rhodochrosite (MnCO3) [R-3c] by r2SCAN+U+rVV10 -> ΔH_f -1.84 eV/atom [experiment: formation enthalpy -894 kJ/mol (trigonal, 298 K)]
WCoGa8 [Pm-3m] by r2SCAN -> ΔH_f -0.07 eV/atom
GeH2S3 [Cc] by r2SCAN -> ΔH_f -0.28 eV/atom
Sr2TaMoO6 [Fm-3m] by r2SCAN -> ΔH_f -2.96 eV/atom
Cs2NiI4 [P4/mmm] by r2SCAN+rVV10 -> ΔH_f -1.02 eV/atom
Be3Ti5Ta2N9 [R3m] by r2SCAN -> ΔH_f -1.60 eV/atom
BaCoO2 [P3_121] by r2SCAN -> ΔH_f -2.00 eV/atom
MgVF4 [Cmmm] by r2SCAN+U -> ΔH_f -3.42 eV/atom
LaAuIn [P-6m2] by r2SCAN -> ΔH_f -0.83 eV/atom
Ac2BeO4 [C2/m] by HSE06 -> ΔH_f -3.15 eV/atom
Ti3O [P-31c] by r2SCAN -> ΔH_f -1.52 eV/atom
Sr2CoRhO6 [C2/m] by r2SCAN+U -> ΔH_f -1.95 eV/atom
GdIr4B4 [P4_2/n] by PBE -> ΔH_f -0.56 eV/atom
GdMgPtPb [F-43m] by r2SCAN+rVV10 -> ΔH_f -0.62 eV/atom
Pr2NiO3F2 [Cccm] by r2SCAN+U -> ΔH_f -3.27 eV/atom
Fe2S [Cmcm] by r2SCAN+rVV10 -> ΔH_f -0.20 eV/atom